Simulation summary

crystal & symmetry & case & method & result \\
\hline
Pd$_{3}$Cu$_{3}$Sn$_{2}$ & Pmmm, No. 47 & - & HSE06 & atomic volume 15.2 A^3/atom \\
PdAu14In & Amm2 & neutral Au vacancy (site 6 of 7), 32-atom cell & HSEsol & density of states within about 0.4 eV of the Fermi energy 0.225 states/eV per atom \\